Q: What does SevenNet-0 (machine-learned potential) give for Pb2Sc2O5 (P4/mmm)?
A: The formation energy is -2.3 eV/atom.

Task: estimate the WC result for SnInMgSb (P4mm) (remark: doubtful: it includes the strain energy of another functional's geometry).
Answer: formation energy -0.1 eV/atom

Task: estimate the OFR2 result for HfV2Ta6C6 (Immm) (remark: doubtful: it includes the strain energy of another functional's geometry).
Answer: formation energy -0.6 eV/atom

Task: estimate the DFT-PBEsol result for Cu3In (Pmmn).
Answer: formation energy 0.0 eV/atom

Q: What does DFT (LDA) give for NbPdNi2Si4 (Pm) (remark: doubtful: it includes the strain energy of another functional's geometry)?
A: The formation energy is -0.5 eV/atom.

Q: What does DFT-HSE06 give for Al$_{3}$Au$_{7}$ (C2/m)?
A: The formation energy is -0.3 eV/atom.

Task: estimate the DFT-r2SCAN result for UNa$_{2}$O$_{3}$ (C2/m).
Answer: formation energy -2.7 eV/atom

Task: estimate the DFT (LDA) result for ZrReSe$_{4}$ (Cmmm) (remark: doubtful: it includes the strain energy of another functional's geometry).
Answer: formation energy -0.5 eV/atom

Q: What does MACE-MPA-0 (machine-learned potential) give for SnGd$_{3}$N (Pm-3m)?
A: The formation energy is -1.1 eV/atom.

Task: estimate the r²SCAN+SOC result for Hg$_{3}$Ir$_{2}$Sc$_{3}$ (P-62m).
Answer: formation energy -0.7 eV/atom

Q: What does DFT-PBEsol give for Sn$_{3}$Ba$_{4}$O$_{10}$ (I4/mmm)?
A: The formation energy is -2.4 eV/atom.

Task: estimate the mBEEF result for PbSi$_{4}$C$_{7}$ (Amm2) (remark: doubtful: it includes the strain energy of another functional's geometry).
Answer: formation energy 1.2 eV/atom

Q: What does DFT-PBEsol give for Zn$_{6}$S$_{2}$Se$_{3}$Te (Pm)?
A: The formation energy is -0.6 eV/atom.

Q: What does DFT-PBEsol give for InGeTe2 (Fd-3m)?
A: The formation energy is -0.2 eV/atom.

Task: estimate the DFT-PBEsol result for SrMg5Ge2O (Cm).
Answer: formation energy -0.6 eV/atom

Task: estimate the SevenNet-0 (machine-learned potential) result for tricopper arsenide (Cu$_{3}$As) (Pm-3n).
Answer: formation energy 0.1 eV/atom
In the lab, Cu3As (phase not stated) shows a formation enthalpy of -11.7 kJ/mol, or -0.0303 eV/atom (298 K).

Q: What does DFT-r2SCAN give for Na3Mn2SbO6 (C2/m)?
A: The formation energy is -1.9 eV/atom.

Task: estimate the DFT-HSE06 result for IrMnLaP$_{2}$ (F222) (remark: doubtful: it includes the strain energy of another functional's geometry).
Answer: formation energy -0.8 eV/atom

Task: estimate the DFT (LDA) result for C$_{2}$H$_{4}$As$_{4}$ (Cc) (remark: doubtful: it includes the strain energy of another functional's geometry).
Answer: formation energy 0.1 eV/atom

Task: estimate the DFT (LDA) result for SrBaH$_{2}$Br$_{4}$ (P1) (P1 order with 58% unlike pairs) (remark: doubtful: it includes the strain energy of another functional's geometry).
Answer: formation energy -2.0 eV/atom

Task: estimate the DFT-PBEsol result for GaNiAuTi (F-43m).
Answer: formation energy -0.4 eV/atom

Q: What does HSE06+D3(BJ) give for Pd$_{2}$GeS$_{6}$ (C2/m) (remark: doubtful: it includes the strain energy of another functional's geometry)?
A: The formation energy is -0.3 eV/atom.

Task: estimate the PET-MAD-S 1.6 (machine-learned potential) result for Cu$_{2}$Pb$_{2}$PBi$_{3}$ (C2).
Answer: formation energy 0.2 eV/atom

Task: estimate the DFT-r2SCAN result for NiCoCaGe$_{2}$ (P4$_{2}$/mmc).
Answer: formation energy -0.5 eV/atom